compound & case & method & remark & FS energy vs. lone neutral passivated center and HF(g) [eV] \\
\hline
SiO$_{2}$ on Si$_{0.75}$Ge$_{0.25}$(110) with the in-plane lattice parameter of the Si$_{0.75}$Ge$_{0.25}$ fixed to that of Si & Si dangling bond (backed by three Si, a centre of the Pb family) near the interface, 0.7 Å into the Si0.75Ge0.25 from interface 2, total charge 0, reaction: Si-H + HF → Si-F + H2 & HSE06 & one path at one site in one model; an end point may not be fully relaxed; the products have a lower arrangement; not checked against measurements & 0.80 \\